Calculated properties

isolated slab with 6 metal-atom layers built from bulk P42/nmc HfO2 in the (101) orientation, indexed on a 3.6 × 3.6 × 5.2 Å cell, with 2 H2O taken up on each face, doped with 2 Gd for Hf and 1 O vacancy per 45 Å² cell, dopants in the second cation layer at the face with the lower vacuum level before doping / LDA on r²SCAN+rVV10 geometries (remark: the same calculation in r2SCAN+rVV10 missed its lab check; the doped film is only metastable with the dopants in the middle) / segregation energy from the film's middle (negative if favorable) 0.068 eV per Gd